First-principles data

Rb4PdSi2O7 (P-1) by r²SCAN + spin-orbit coupling → hole-band spin splitting 0.00 meV, valence-band spin-splitting constant 0.00 eV Å, conduction-electron spin splitting 0.00 meV, conduction-band spin-splitting coefficient α 0.00 eV Å